First-principles data

ωB97X-D3(BJ) gives the product complex of the gas-phase ligand exchange MoF5 + AlI3 → MoF4I + AlFI2 (doublet) a Mo-F bond length (bond that breaks during the reaction) of 4.30 angstrom, a Mayer bond order of the Mo–F bond broken in the reaction of 0.00, an Al-I bond length (bond that breaks during the reaction) of 5.08 angstrom, a Mayer bond order of the Al–I bond broken in the reaction of 0.00, a Mo-I bond distance (bond that forms during the reaction) of 2.56 angstrom and a Mo-I Mayer bond order (bond formed by the reaction) of 1.33. ωB97X-D3(BJ) gives the product complex of the gas-phase protolysis MoF6 + CH3C(O)OH → Mo(CH3C(O)O)F5 + HF (in the singlet electronic state) a Mo-F bond length (bond that breaks during the reaction) of 4.05 angstrom, a Mayer bond order of the Mo–F bond broken in the reaction of 0.00, a H-O bond length (bond that breaks during the reaction) of 3.03 angstrom, a Mayer bond order of the H–O bond broken in the reaction of 0.00, a Mo-O bond distance (bond that forms during the reaction) of 2.12 angstrom and a Mo-O Mayer bond order (bond formed by the reaction) of 1.37.